Simulation summary

At the MACE-MPA-0+D3(BJ) (machine-learned potential) level, TiZr2HfO8 (Pm, #6) ((001)-plane biaxial strain: +1%) shows a volume of 20.4 Å³ per atom. According to PET-OMAD-S (machine-learned potential), ZrTi2AgN (P4/mmm) (+2% uniaxial strain along [110], other dimensions held) (remark: without LO-TO splitting) has a highest zone-center phonon frequency of 607 cm⁻¹. At the LDA level, ordered Ga0.5Al0.5Sb (I-42d, #122) shows a Vickers hardness (empirical estimate) of 4.818 GPa, a longitudinal speed of sound in a polycrystal of 4.450 km/s, a transverse speed of sound in a polycrystal of 2.514 km/s and an elastic Debye temperature of 274.2 K. As measured, Ga0.5Al0.5Sb (alloy, F-43m) has a Knoop hardness of 335 kgf/mm² (polycrystal). At the PBEsol level, BiCa2I (R-3m, #166) shows a formation energy of -1.24 eV per atom. At the LDA+U level, double perovskite BiErBa2O6 (cell parameters taken from Ba2ErSbO6) shows a net magnetic moment of 0.30 μB per atom. According to r2SCAN, Rh6Li3Si2Ge (Immm, #71) has a density of 8.784 g/cm³, a mean distance to the nearest neighbour of 2.490 Å, a lattice constant a of 4.089 Å, a lattice constant b of 5.784 Å, a lattice constant c of 12.26 Å and a mean distance from Ge to its 8 nearest neighbours of 2.528 Å. According to r2SCAN, Sc4PAsBi2 (P2/m, #10) (pressure: 1 GPa) has a lowest optical phonon at the zone centre (negative if imaginary) of 72.19 cm⁻¹. According to HISS, NbSi4C2Ge3 (Imm2, #44) has a volume of 16.2 Å³ per atom.